Compound	System	Method	Remark	Result
Ca/Ta co-substituted Pca2₁ HfO2 (Ca on 3.12% of cation sites, Ta on 6.25% of cation sites)	zero stress, single Hf29Ta2CaO64 SQS, single domain, axis 1 ∥ long axis, axis 3 ∥ P (fluorite reference)	r2SCAN+rVV10	not checked against measurements	piezoelectric tensor component e33 -1.37 C/m2; piezoelectric tensor component e31 -1.64 C/m2; piezoelectric tensor component e32 -1.44 C/m2; piezoelectric tensor component e15 -0.22 C/m2; piezoelectric tensor component e24 0.67 C/m2
B4 Zn0.67Mg0.33O with 8.33% S occupancy of the anion site	zero stress, one Zn32Mg16O44S4 special quasirandom structure (SQS), single-domain	DFT-HSE06	not checked against measurements	piezoelectric tensor component e33 1.25 C/m2; piezoelectric tensor component e31 -0.54 C/m2; piezoelectric tensor component e15 -0.41 C/m2; piezoelectric stress constant e31,f of a clamped thin film -1.13 C/m2
polar orthorhombic (Pca21) HfO2 with Sr on 6.25% of the cation sites and Ta on 12.5% of the cation sites	stress-free, one quasi-random Hf26Ta4Sr2O64 cell, single domain, axis 1 the long one and 3 along the polarization as counted from fluorite	r2SCAN+rVV10	not checked against measurements	piezoelectric tensor component e33 -1.18 C/m2; piezoelectric tensor component e31 -2.04 C/m2; piezoelectric tensor component e32 -1.64 C/m2; piezoelectric tensor component e15 -0.18 C/m2; piezoelectric tensor component e24 0.79 C/m2
Y/Mo co-substituted Pca2₁ ZrO2 (Y on 6.25% of cation sites, Mo on 3.12% of cation sites)	zero stress, single Zr29Y2MoO64 SQS, single domain, axis 1 ∥ long axis, axis 3 ∥ P (fluorite reference)	r2SCAN+rVV10	not checked against measurements	piezoelectric tensor component e33 -1.88 C/m2; piezoelectric tensor component e31 -2.18 C/m2; piezoelectric tensor component e32 -2.15 C/m2; piezoelectric tensor component e15 -0.29 C/m2; piezoelectric tensor component e24 0.77 C/m2
polar Pca2₁ phase of Hf0.5Zr0.5O2 with 6.25 cat.% La and H on 3.12% of anion sites	zero stress, single Hf15Zr15La2O62H2 SQS, single domain, axis 1 ∥ long axis, axis 3 ∥ P (fluorite reference)	DFT-r2SCAN	not checked against measurements	piezoelectric tensor component e33 -1.41 C/m2; piezoelectric tensor component e31 -1.88 C/m2; piezoelectric tensor component e32 -1.61 C/m2; piezoelectric tensor component e15 -0.32 C/m2; piezoelectric tensor component e24 0.59 C/m2
polar orthorhombic (Pca21) ZrO2 with Ge on 3.12% of the cation sites and Sn on 3.12% of the cation sites	stress-free, one quasi-random Zr30GeSnO64 cell, single domain, axis 1 the long one and 3 along the polarization as counted from fluorite	r2SCAN+rVV10	not checked against measurements	piezoelectric tensor component e33 -2.01 C/m2; piezoelectric tensor component e31 -2.45 C/m2; piezoelectric tensor component e32 -2.20 C/m2; piezoelectric tensor component e15 -0.37 C/m2; piezoelectric tensor component e24 0.79 C/m2
Sr/Ta co-substituted Pca2₁ Hf0.5Zr0.5O2 (Sr on 3.12% of cation sites, Ta on 6.25% of cation sites)	zero stress, single Zr15Hf14Ta2SrO64 SQS, single domain, axis 1 ∥ long axis, axis 3 ∥ P (fluorite reference)	DFT (LDA)	not checked against measurements	piezoelectric tensor component e33 -1.61 C/m2; piezoelectric tensor component e31 -1.31 C/m2; piezoelectric tensor component e32 -1.51 C/m2; piezoelectric tensor component e15 -0.14 C/m2; piezoelectric tensor component e24 0.79 C/m2